DFT results

[LAK] hexagonal La2O3 (P-3m1), +1% uniaxial strain along [11-20] (remark: doubtful): directional harmonic mean hole mass ⟨1/mh*⟩⁻¹ = 2.137 m0
[SCAN0] Hg2Cd3S3Te2 (R3m): calculated smallest direct gap = 0.571 eV
[HSE06+BSE] WO3 (P6_322): median photon energy hν for optical transitions = 4.229 eV
[PBEsol+DMFT] BaMn3O4 (Cmmm): largest persistent d-electron local moment in the paramagnet = 4.735 μ_B, largest instantaneous d-shell moment m_inst = 4.762 μ_B
[optPBE-vdW] Mg5La (P4/mmm): electronic density of states near the Fermi level (within about 0.2 eV) = 0.531 states/eV per atom
[DD-r2SCANH] Y2C3N6 (C2/m): calculated smallest direct gap = 4.501 eV
[r2SCAN+D3(BJ)] C4H4Cl2 (P-1): electron effective mass = 1.24 m0
[HSE06] NaBeSb (P4/nmm), on the lattice of NaBeAs: calculated smallest direct gap = 1.271 eV, directional harmonic mean hole mass ⟨1/mh*⟩⁻¹ = 0.211 m0
[HSE06] Nb2Co5NiAl4 (I4/mmm): formation enthalpy = -0.28 eV atom⁻¹
[PBEsol+U] BaAuNiF6 (C2): largest local magnetic moment (spin contribution) = 1.771 μ_B
[HSE06] NaFeF6 (R-3): calculated band gap Eg = 3.26 eV
[HSE06] Cd2Mg5S7 (R3m): calculated band gap Eg = 3.18 eV